First-principles data

Crystal & Symmetry & System & Theory & Remark & Result \\
\hline
clean Si(001)-2x1 & - & reaction PH2C(CH3)3(g) → PHC(CH3)3* + H* (dissociative adsorption) at neighbouring atoms of two dimers in one row (bare Si and bare Si), 2.36 nm² cell & rev-vdW-DF2//r2SCAN+rVV10 & not checked against measurements & ΔE$_{ads}$ before reaction (negative if bound) -1.63 eV \\
solid Ir(C15H23Si2)(cod) (C15H23Si2 has SMILES C[Si](C)(C)c1cc([Si](C)(C)C)[c-]2ccccc12) & - & molecular crystal, space group P21/c, 4 formula units per primitive cell, hypothetical packing copied from the Co analogue & rev-vdW-DF2 & this method missed its lab check on differences between like compounds; this functional's sublimation energies depend on the pseudopotentials & energy of sublimation in the static-lattice approximation 138.4 kJ/mol; sublimation enthalpy at 298 K from the static energy with a −2RT correction 133.4 kJ/mol; cohesive energy of the crystal relative to unrelaxed molecules 145.7 kJ/mol; energy of the gas-phase optimised molecule relative to the isolated molecule in its crystal conformation -7.4 kJ/mol \\
gas-phase reaction SbH2(NHMe) → SbH + MeNH2 & - & - & transition-state theory on ωB97M(2)//PBE0-D3(BJ) & not checked against measurements; the products need a change of spin & log10 k∞ (s⁻¹) at 200 °C -7.0; log10 k∞ (s⁻¹) at 300 °C -3.5; log10 k∞ (s⁻¹) at 400 °C -1.0 \\
Rh(211) slab with a NO adsorbate layer & - & 1.07 nm² cell & r2SCAN+rVV10//rev-vdW-DF2 & the slab's lower magnetic state isn't used & adsorption energy per adsorbate averaged over the adlayer, 0.9 per square nanometre, negative if bound -2.94 eV; adsorption energy per adsorbate averaged over the adlayer, 3.7 per square nanometre, negative if bound -2.88 eV; adsorption energy per adsorbate averaged over the adlayer, 5.6 per square nanometre, negative if bound -2.81 eV; adsorption energy per adsorbate averaged over the adlayer, 7.5 per square nanometre, negative if bound -2.75 eV; adsorption energy per adsorbate averaged over the adlayer, 9.4 per square nanometre, negative if bound -2.66 eV; adsorption energy per adsorbate averaged over the adlayer, 11.2 per square nanometre, negative if bound -2.55 eV \\
amorphous InGaZnO$_{4}$ with a low mass density of 5.24 g cm⁻³ & - & O atom (bonded to 2 In and 1 Zn; 3.02 Å from the defect) at an O vacancy holding two H (charge 0; as two H on metals; the missing O was bonded to 2 Ga and 1 Zn; nearest metals Ga at 1.9 Å, Zn at 2.1 Å, Ga at 2.2 Å, In at 3.4 Å and Ga at 3.7 Å) & r2SCAN meta-GGA & not checked against measurements; a learned potential made the glass; with the core hole its sign may differ & initial-state O 1s core-level shift (CLS) from the mean O binding energy in the defect-free film -0.59 eV; initial-state ΔBE(O 1s) vs. the same atom without the defect 0.03 eV \\
B-doped layered hexagonal Al$_{0.75}$Sc$_{0.25}$N (8.33% of cation sites, layers held flat) & - & stress-free, one quasi-random Al32Sc12B4N48 cell & HSE06 on r2SCAN+rVV10 geometries & this method missed its lab check & theoretical bandgap energy (counting any defect levels) 2.71 eV \\
isolated neutral Ge–Bi atom pair & - & lowest electronic state found, classical scattering by the repulsive part of the potential, by centre-of-mass energy & scalar-relativistic ωB97M-V & not checked against measurements & cross section for momentum transfer at an energy of 100 eV 4.99 Å²; cross section for momentum transfer at an energy of 300 eV 3.25 Å²; cross section for momentum transfer at an energy of 1000 eV 1.86 Å²; cross section for momentum transfer at an energy of 3000 eV 1.02 Å² \\
methylated amorphous SiO2 (a model of SiOCH), with 2.8 Si-CH3 and 1.4 OH per nm² & - & reaction O-[C4H12NSi]* + Ru(EtCp)2 → O-Ru(EtCp)* + [C4H12NSi]EtCp (Ru(EtCp)2 = bis(ethylcyclopentadienyl)ruthenium) at a full inhibitor layer of bis(dimethylamino)dimethylsilane (bound by SiMe2(NMe2)2 + H* → SiC4H12N* + C2H7N; 0.7 per nm²), 1.45 nm² cell & optB88-vdW//r2SCAN+rVV10 & not checked against measurements; a higher saddle may lie on the way; from a constrained structure, not a true saddle; one patch of a glass that a learned potential made; the slab may have a lower form & apparent barrier (transition state vs. separated reactants) 2.84 eV; activation energy from the adsorbed state 3.86 eV \\
gas-phase ion-pair formation e⁻ + GaMe3(AsH3) → GaMe2(AsH3)⁺ + CH3⁻ + e⁻ & - & - & CCSD(T)//ωB97X-D3(BJ) & not checked against measurements & thermodynamic threshold (T = 0 K) 8.50 eV \\
β-Si3N4(0001) with 6.0 NH2 and 6.0 NH per nm² & - & reaction N-Hf(C5H5)(NMe2)2* + N2H4 → N-Hf(C5H5)(NMe2)(NHNH2)* + HNMe2 (co-reactant's ligand exchange; following N-H* + HfCp(NMe2)3 → N-Hf(C5H5)(NMe2)2* + HNMe2; the grafted Hf is bonded to one NH of the surface), 1.50 nm² cell & transition-state theory on HSE06-D3(BJ)//r2SCAN+rVV10 & r2SCAN+rVV10 missed its lab check on barriers & log10 of the surface reaction rate constant in s⁻¹, starting from the adsorbed state, at 300 °C 4.8; log10 of the surface reaction rate constant in s⁻¹, starting from the adsorbed state, at 400 °C 5.9 \\
interstitial O in amorphous In-Ga oxide (In:Ga = 3:1) & - & at a site where it rests at charge 0 as a peroxide ion, with O bonded to In at 2.16 Å, In at 2.25 Å, In at 2.45 Å, and O bonded to Ga at 2.01 Å, In at 2.10 Å & HSE06 hybrid DFT & a learned potential made the glass; not checked against measurements, and a related check on crystals missed; the RPA puts such levels lower in energy; one site in one model & (0/2-) charge transition level below the CBM 0.50 eV \\
sinoite (disilicon dinitride oxide) & - & (N$_{\mathrm{O}}$ + H$_{\mathrm{i}}$) complex, charge -1, spin 1/2, about Cs symmetry, nucleus: N with 3 Si at 1.70 to 1.77 Å, 1.77 Å from the atom with the most spin, mean of 2 alike & HSE06 hybrid DFT & this charge is never the stable one & local p-channel spin population (PAW-sphere projection) 0.013 electrons \\
the reaction MoHCp2* → MoH(Cp)* + (Cp)* on Si-terminated tetragonal MoSi2(112) & - & - & harmonic transition-state theory on RPBE//rev-vdW-DF2 & - & log10 of the forward rate coefficient in s⁻¹ at 200 °C 2.7; log10 of the forward rate coefficient in s⁻¹ at 300 °C 4.5; log10 of the forward rate coefficient in s⁻¹ at 400 °C 5.7 \\
the gas-phase ion-pair formation e⁻ + TeF → Te⁺ + F⁻ + e⁻ & - & - & B2GP-PLYP-D3(BJ)//ωB97X-D3(BJ) & not checked against measurements & thermodynamic threshold (T = 0 K) 8.97 eV \\
wurtzite AlN with Zn on 12.5% of the cation sites and Zr on 12.5% of the cation sites & - & stress-free, one quasi-random Al36Zn6Zr6N48 cell & HSE06 hybrid DFT & this method missed its lab check & theoretical bandgap energy (counting any defect levels) 2.95 eV \\
the gas-phase dissociative ionization e⁻ + SnMe3(NEt2) → SnMe2(NEt2) + CH3⁺ + 2 e⁻ & - & - & PBE0-D3(BJ)//ωB97X-D3(BJ) & not checked against measurements & thermodynamic threshold (T = 0 K) 12.70 eV \\
a-InGaZnO (In:Ga:Zn = 1:3:2) & - & O atom (bonded to 1 In, 1 Ga and 1 Zn; 2.21 Å from the defect) at interstitial H (charge -1; as a hydroxyl; nearest metals Zn at 2.4 Å, Zn at 2.5 Å, Ga at 2.5 Å, Zn at 2.8 Å and In at 3.1 Å) & HSE06 on r2SCAN geometries & such values missed their lab check; a learned potential made the glass; metals trap two of the electrons, and in HSE06 such forms are almost never as stable as charge +1; includes a lasting rearrangement of the glass & ¹⁷O quadrupolar coupling constant C_Q 4.41 MHz \\
amorphous SiO$_{2}$ with one OH group per six Si atoms (Si$_{36}$O$_{75}$H$_{6}$ model) & - & one N2 molecule, at one cell's bottleneck, in a ring of 7 Si and 7 O atoms, centred 2.06 Å from the nearest atom of the undisturbed glass, closest contact N to H 2.26 Å & r2SCAN on r2SCAN+rVV10 geometries & not checked against measurements; the glass is a bond-switching model & permeation energy barrier ΔE$_{perm}$ (top of the easiest pathway through the glass, with the free gas as zero) 1.71 eV; diffusion barrier (highest point on the lowest-barrier path through the glass, relative to the lowest-energy site) 1.79 eV \\
aqueous cleavage of the Si-Si bond of Si(SiH3)(NH2)(OH)-SiH3 (a cluster model of silicon with nitrogen) by OH⁻ & - & 3 further explicit waters, etchant at 1 mol/L, associative path & DLPNO-CCSD(T)/CBS//B3LYP-D4 plus ωB97M-V/SMD solvation & this method missed its lab check; the change with temperature is unreliable & log10 of the per-bond transition state theory rate in s⁻¹ at 80 °C in 1 M etchant 4.5 \\
TiO$_{2}$/SiO$_{2}$ superlattice (rutile phase, (110) stacking) & - & 2 and 1 cation planes in turn, stress-free, space group Cmmm & DFT (PBEsol) & not checked against measurements; functionals give different space groups & lowest zone-centre optical mode frequency (36-atom cell, LO–TO splitting neglected) 27 cm^-1; max. optical phonon freq. at Γ (36-atom cell, no NAC) 856 cm^-1 \\
aluminum at the coincidence-lattice interface between Ru(0001) and the Ta-terminated (0001) face of WC-type TaN & - & one solute atom per 1.01 nm², matched at 16:13 surface cells, rotated by 13.9°, TaN strained by 2.2% and 2.2% & r2SCAN meta-GGA & not checked against measurements; an idealized interface, with no sites tried inside the TaN; the host has moments that may be an artifact; the conductor would break within itself first & solute free-surface segregation energy, TaN fracture surface vs bulk Ru substitutional site (negative if favourable) 0.08 eV \\
a-InGaZnO (In:Ga:Zn = 5:1:6) & - & interstitial H (charge 0; as H on metal; nearest metals Zn at 1.8 Å, Zn at 1.8 Å, Zn at 1.8 Å, In at 2.9 Å and Zn at 3.3 Å) & r2SCAN meta-GGA & not checked against measurements; a learned potential made the glass; the structure isn't a minimum in HSE06; this form is never the stable one in HSE06 & RMS field spread σ$_{B}$ of the whole In, Ga and H EPR hyperfine pattern about its center of gravity 10.9 mT; root-mean-square width of the entire electron spin resonance spectrum arising from indium, gallium and hydrogen hyperfine interactions (neglecting the nucleus that broadens it most) 7.9 mT; participation ratio (PR) of the spin density as a fraction of a roughly 160-atom cell 0.084 \\
near-surface outward diffusion of atomic O in the Si-terminated TaSi$_{2}$(10-12) slab & - & the most weakly bound atom of an adsorbed layer of 4.9 O atoms/nm² (5 per cell), with the others left on the surface, from its most stable site up to 2.15 Å deep to that on the surface & rev-vdW-DF2 + harmonic transition-state theory & not checked against measurements; the saddle leads to a state with a displaced host atom & decadic logarithm of the 200 °C rate coefficient in s⁻¹ 7.8; decadic logarithm of the 300 °C rate coefficient in s⁻¹ 8.8; decadic logarithm of the 400 °C rate coefficient in s⁻¹ 9.4 \\
initially clean TiN(100) after adsorption of 5.6 Br atoms per nm² & - & 0.71 nm² cell & r2SCAN+rVV10 & from a provisional projection & average Ti-N back-bond ICOHP before surface modification (bonds that stay intact, surface Ti that receives 1 added Br) -3.52 eV; avg. ICOHP (Ti–N back bonds, intact), after modification, surface Ti bound to 1 added Br -3.06 eV \\
titanium disilicide & Fddd & vacancy-mediated platinum diffusion, on Si's site, paired with a vacancy of Si, axes a < b < c & PBEsol on r2SCAN geometries & the same calculation in r2SCAN missed its lab check; an upper bound & diffusion activation energy at constant vacancy concentration 0.27 eV \\
OH-covered β-Ga$_{2}$O$_{3}$(010) (terminal hydroxyl density 5.8 nm⁻², bridging hydroxyl density 5.8 nm⁻²) & - & surface Ga atom (bonded to 4 O; 1.6 Å below the surface's top heavy atom; one of 4 alike) & r2SCAN ΔSCF on r2SCAN+rVV10 geometries & its lab check passed, but had no case like this; its calibration, in a metal, may not carry over & vacuum-referenced Ga 2p3/2 core-level binding energy calibrated against one experimental peak 1122.52 eV \\
gas-phase dissociation SiH2(OtBu) → SiH(OtBu) + H & - & - & r2SCAN-D4//ωB97X-D3(BJ) & not checked against measurements & D_0 2.56 eV \\
cyclo[CH$_{2}$CH$_{2}$CH$_{2}$CHCH]* → cyclo[CH$_{2}$CH$_{2}$CHCHCH]* + H* on Ni(111) & - & - & optB88-vdW//rev-vdW-DF2 & not checked against measurements & surface reaction energy ΔE, each adsorbate in its own cell -0.13 eV \\
h-boron nitride & P6$_{3}$/mmc & V$_{\mathrm{N}}$, at the measured lattice, charge 0, spin 1/2, about Cs symmetry, nucleus: N with 3 B at 1.44 to 1.45 Å, 4.38 Å from the atom with the most spin, mean of 2 alike & r2SCAN on HSE06 geometries & in a test radical the isotropic part was over 25% off the all-electron value & isotropic hyperfine parameter A$_{iso}$ of ¹⁴N 1.92 MHz; nitrogen-14 anisotropic hyperfine parameter (A∥ − a)/2 0.49 MHz \\
N diffusion toward the bulk at the Al-terminated RuAl(100) surface & - & 1.4 N atoms/nm², from its most stable site up to 2.15 Å deep to that 2.15 to 4.3 Å deep & RPBE + harmonic transition-state theory on rescaled rev-vdW-DF2 geometries and vibrations & not checked against measurements & decadic logarithm of the 200 °C rate coefficient in s⁻¹ -4.6; decadic logarithm of the 300 °C rate coefficient in s⁻¹ -1.4; decadic logarithm of the 400 °C rate coefficient in s⁻¹ 0.7 \\
Cl⁻ + SF$_{4}$⁺ ion-pair channel of gas-phase SF$_{4}$Cl under electron impact & - & - & CCSD(T)//ωB97X-D3(BJ) & not checked against measurements & thermodynamic threshold (T = 0 K) 8.37 eV \\
rearranged HSO$_{2}$⁺ → SO$_{2}$ + H⁺ (gas phase) & - & - & ωB97M-V//ωB97X-D3(BJ) & not checked against measurements & fragmentation energy at 0 K 6.38 eV \\